At the PET-OMat-S (machine-learned potential) level, Ag2NaGeSi (I4mm) shows an elastic modulus C44 of 13.50 GPa, a Hill-averaged Poisson ratio of 0.363, a v_L (polycrystal) of 3.685 km/s, a transverse wave speed c_T in a polycrystalline solid of 1.710 km/s and a θ_D from elastic constants of 209.7 K. At the PET-OMat-S (machine-learned potential) level, Cs2TeCl4I2 (I4/m) shows an elastic modulus C44 of 2.10 GPa, a Hill-averaged Poisson ratio of 0.256, a v_L (polycrystal) of 1.504 km/s, a transverse wave speed c_T in a polycrystalline solid of 0.862 km/s and a θ_D from elastic constants of 82.16 K.